When the gas-phase reaction HfCl4 + B(OH)(OSiH3)2 → Hf(OB(OSiH3)2)Cl3 + HCl (second reactant: a molecular model of boron's hydroxyl; surface modeled: silica) is calculated with ωB97M-V//ωB97X-D3(BJ) (remark: not checked against measurements; the new group bends back onto the metal, which a surface may not allow), the ΔrH(298 K) is -4.3 kJ mol⁻¹, the free enthalpy of reaction ΔrG at 100 °C and 1 bar is 3.7 kJ mol⁻¹, the free enthalpy of reaction ΔrG at 200 °C and 1 bar is 6.7 kJ mol⁻¹, the free enthalpy of reaction ΔrG at 300 °C and 1 bar is 9.7 kJ mol⁻¹ and the free enthalpy of reaction ΔrG at 400 °C and 1 bar is 12.7 kJ mol⁻¹.